double perovskite Ba2FeMoO6 by LAK → computed band gap 0.00 eV
rhombohedral Ga3AlBAs5 (R3m) by PET-OMAD-S (machine-learned potential) → lowest optical phonon at the zone centre (negative if imaginary) 43.11 cm⁻¹
tetragonal GaMnRh2 (P4/mmm) by DFT (PBEsol) → volume 13.3 Å³ per atom
monoclinic KLi2Ag3O6 (C2/m) by DFT (r2SCAN) (remark: doubtful) → hole mass (harmonic mean over directions) 3.724 m_e